DFT results

* cubic Y2O3 (space group Ia-3), Al on Y's site, charge +2, spin 1, on the Y site with 6 O at a mean 2.28 Å, about C2 symmetry, nucleus: Y with 6 O at 2.22 to 2.43 Å, 2.24 Å from the atom with the most spin, mean of 2 alike: r2SCAN on HSE06 geometries (remark: the isotropic part lacks core polarization) isotropic ⁸⁹Y hyperfine coupling a 4.38 MHz, axial ⁸⁹Y hyperfine coupling b (A∥ = a + 2b) 0.09 MHz